Computed values

Hf2ZrS2Te2Se2 in C2/m
functional: rMS-RPBEl
remark: doubtful: it includes the strain energy of another functional's geometry
energy of mixing from Hf2ZrS2Se4 and Hf2ZrS2Te4 in the C2/m structure: 4.600 meV/atom